Calculated properties

| Crystal | Symmetry | Method | Result |
|---|---|---|---|
| WAs$_2$O$_7$ | P1, triclinic | r2SCAN+U | mass loss as O$_2$ in the first decomposition step 3.6 % |
| IrYSe$_3$ | Pnma, orthorhombic | r²SCAN | average volume per atom 21 A^3/atom |
| VWTe4 | Pmn21 | r2SCAN+rVV10 | maximum local magnetic moment 0.59 μB; μ_0M_s 0.00 T; magnitude of the spin polarization at the Fermi level 0.00 %; FM stabilisation energy against the most favourable competing order -11 meV per magnetic atom |
| YFe15InSi15O48 | P1 | r2SCAN+U | shear modulus of elasticity 42 GPa; elastic modulus 107 GPa |